ZrHfO4 [I-4m2], (100) surface, 6.0 Å film by PBEsol -> conduction band minimum below the vacuum level 2.94 eV
CrSiTe3 [R-3], sheet, 3 layers by r2SCAN+rVV10 -> conduction band minimum below the vacuum level 4.51 eV
2H delafossite AgAlO2, (11-20) surface, 7.2 Å film by PBEsol -> conduction band minimum below the vacuum level 3.74 eV
InNbO4 [P2/c], (001) surface, 10.4 Å film by PW91 -> conduction band minimum below the vacuum level 4.43 eV